rock-salt CsCl (Fm-3m); HSE06@PBE; calculated energy band gap: 6.27 eV [expt.: CsCl (Pm-3m): band gap = 8.1 eV]